One Ar atom in amorphous GeO2 (at one cell's bottleneck, in a ring of 7 Ge and 7 O atoms, centred 1.51 Å from the nearest atom of the undisturbed glass, closest contact Ar to O 2.69 Å) was studied in r2SCAN on r2SCAN+rVV10 geometries (remark: not checked against measurements; a learned potential made the glass), where its permeation activation energy E_P (maximum along the most favorable pathway through the glass, measured from the free gas) equals 1.88 eV and its E_a for diffusion (highest transition state on the easiest route through the glass vs. the most stable site) equals 1.98 eV.
Within r2SCAN on r2SCAN+rVV10 geometries, one Kr atom in SnO2 in the amorphous state (at one cell's bottleneck, in a ring of 6 Sn and 6 O atoms, centred 1.59 Å from the nearest atom of the undisturbed glass, closest contact Kr to O 2.48 Å) (remark: not checked against measurements; a learned potential made the glass; bonds of the glass change; a lower path may be missing) is found to have a permeation activation energy E_P (maximum along the most favorable pathway through the glass, measured from the free gas) of 6.70 eV and an E_a for diffusion (highest transition state on the easiest route through the glass vs. the most stable site) of 3.96 eV.